## hexagonal Zr₃Co₂RhGa₃ in P6̄2m
r²SCAN results
absolute value of the nuclear quadrupole coupling constant of cobalt: 90.7 MHz
position of the highest-frequency peak in the cobalt NQR spectrum: 19.4 MHz
electric field gradient Vzz at Rh: 9.67 ×10²¹ V/m²
Rh quadrupolar asymmetry parameter ηQ: 0.00
electric field gradient Vzz at Ga: 3.89 ×10²¹ V/m²
Ga quadrupolar asymmetry parameter ηQ: 0.24